Calculated properties

According to RPBE//r²SCAN+rVV10, the reaction SiH2I2(g) → SiH2I* + I* (dissociative adsorption) at two bonded surface atoms (bare Si and bare Si) on otherwise hydrogen-covered silicon (110) surface (1.25 nm² simulation cell) (remark: not checked against measurements) has an adsorption energy prior to reaction, negative for binding of 0.10 eV and a reaction energy from separated reactants to product of -1.47 eV.